DFT results

* Mg8Hf3ZrPb4 (#139): DFT-LDA average DOS within approximately ±0.4 eV of the Fermi level 0.511 states/eV per atom